DFT results

CH3C(CH)O adsorbed on Mo(110) / rev-vdW-DF2 / nearest surface Mo distance from adsorbate C 2.15 Å / nearest surface Mo distance from adsorbate O 2.06 Å / maximum C–H bond distance in the adsorbate 1.11 Å / r_max(C–C), adsorbate-internal bonds 1.50 Å / intra-adsorbate C–O bond length 1.41 Å
Hf(MeCp)2Me(OMe) adsorbed on bare β-Mo2N(001), coverage 0.69 per nm², intact / r2SCAN+rVV10 (remark: partly dissociated, with a bond stretched by over 18%; the surface is metastable, as it has a lower form; at best metastable, as a reacted form is lower in r2SCAN+rVV10) / minimum C-Mo distance between adsorbate C and surface Mo 2.33 Å / minimum O-Mo distance between adsorbate O and surface Mo 2.13 Å / minimum Hf-N distance between adsorbate Hf and surface N 2.13 Å / minimum H-Mo distance between adsorbate H and surface Mo 2.02 Å / largest Δd(Hf-C) on adsorption 1.198 Å / largest Δd(Hf-O) on adsorption 0.172 Å